Computed values

Within r2SCAN+rVV10, the (100) surface of Mg3CdTe4 (P-43m) is found to have a surface energy γ of 0.60 J m-2.
Within r2SCAN+U, orthorhombic Ni3(AsO4)2(111) is found to have a surface energy γ of 1.24 J m-2.
Within r2SCAN, Co1 Ni1 Pt2(101) (P4/mmm, tetragonal) is found to have a surface energy γ of 2.00 J m-2.
Within r2SCAN+U+rVV10, Mg1 O6 W2(001) (Pmn2_1, orthorhombic) is found to have a surface energy γ of 1.25 J m-2.
Within r2SCAN, the (010) surface of Li3AsO4 (Pmn21) is found to have a surface energy γ of 0.54 J m-2.
The (021) surface of Co2Ir (Cmcm) (no spin) was studied in r2SCAN+rVV10, where its surface energy γ equals 3.17 J m-2.
Within r2SCAN+rVV10, Ba1 Ge1 O6 Te1(10-12) (P-6c2, hexagonal) (remark: may be polar) is found to have a surface energy γ of 1.05 J m-2.
The (001) surface of Ca2SnN2 (P42/mbc) was studied in r2SCAN, where its surface energy γ equals 0.61 J m-2.